First-principles data

monoclinic K2In2As2O (space group C2/m) was studied in DFT-HSE06, where its average nearest-neighbor distance around K (CN = 2) equals 2.984 Å.
Within DFT-r2SCAN, orthorhombic Cs2KNaOAt2 (space group Immm) is found to have an average nearest-neighbor distance around K (CN = 2) of 2.961 Å.